Simulation summary

| Formula | Case | Functional | Remark | Result |
|---|---|---|---|---|
| the aqueous cleavage of the Si-O bond of SiF3-OSi(OH)3 (a cluster model of SiO2) by H3PO4 | 1 further explicit water, etchant at 1 mol/L, associative path | LC-ωPBE-D3(BJ)/SMD//B3LYP-D4 | this method missed its lab check; in ωB97M-V/SMD it lies below a neighboring minimum, so is no barrier from that side | G_rel of the 3rd TS (H transfer, T = 25 °C, zero at separated reactants) 23.6 kJ/mol |
| amorphous oxide of Ga and Zn in the atomic ratio 1:1 | O atom (bonded to 3 Ga and 1 Zn; 2.93 Å from the defect) at an O vacancy holding one H (charge +1; as H on metal; the missing O was bonded to 2 Ga and 1 Zn; nearest metals Ga at 1.8 Å, Ga at 2.7 Å, Zn at 3.0 Å, Zn at 3.5 Å and Ga at 3.6 Å) | LAK on r2SCAN geometries | such values missed their lab check; a learned potential made the glass | oxygen-17 quadrupolar coupling C_Q 3.16 MHz |
| reaction Ru(CO)4* → Ru(CO)3* + CO* on Ru/Si-terminated CsCl-type RuSi(110) precovered with 6.2 CH3 per nm² | supercell area of 0.97 nm² | optB88-vdW//rev-vdW-DF2 | the same calculation in rev-vdW-DF2 missed its lab check on clean surfaces' barriers; the surface itself rearranges; the layer rearranges into a higher form than its reference, and a lower one may exist; no saddle, as the path falls straight to the products; the top lies below the separated reactants or products | apparent activation energy along the proposed path, relative to the reactant in the gas phase -2.67 eV |
| gallium(III) arsenide (GaAs) | complex formed by Mg on the Ga site and Se on the As site, charge 0, atom: As with 3 Ga at 2.42 to 2.43 Å and 1 Mg at 2.53 Å, 2.5 Å from the defect | PBEsol ΔSCF on r2SCAN geometries | such values missed their lab check; one k-point can split like atoms by about 0.3 eV | As 3d core-level shift relative to the perfect crystal -0.39 eV |